r2SCAN with broken-symmetry determinants predicts that the charge-neutral VV centre in cubic (3C) SiC subjected to (+2, +2, −2)% strain has an E(S=0) − E(S=1) of 0.18 eV.

r2SCAN energies of spin-polarised determinants gives NV⁻ in diamond at (+1, +1, +1)% strain an E(S=0) − E(S=1) of 0.28 eV.